C6H4BrNO2Pb (space group C2/c, #15) was studied in hybrid DFT (HSE06), where its calculated bandgap energy equals 3.74 eV.
Ge4Te3S (space group P2/c) was studied in hybrid DFT (HSE06), where its calculated bandgap energy equals 0.67 eV.
Within hybrid DFT (HSE06), H2NpO6P2 (space group C2/m, #12) is found to have a calculated bandgap energy of 3.92 eV.
Within hybrid DFT (HSE06), Na2CrF5 (space group C2/c) is found to have a calculated bandgap energy of 4.94 eV.